Calculated properties

formula  space group  case  theory  remark  top zone-centre optical mode [1/cm]
RuCu₂Br₆  R3̄  -  rVV10  without LO-TO splitting  217
ZnHg₂MgTe₄  P3m1  on the lattice of CdHg2ZnTe4  DFT-PBEsol  without LO-TO splitting  257